lead zirconium tin oxide (Pb₃ZrSn₂O₉) [Cmmm]; LDA (remark: doubtful); hole mass (harmonic mean over directions): 1.713 m_e
rhombohedral YOF [R-3m], -1.2% biaxial strain in the (0001) plane; PBE; hole mass (harmonic mean over directions): 2.801 m_e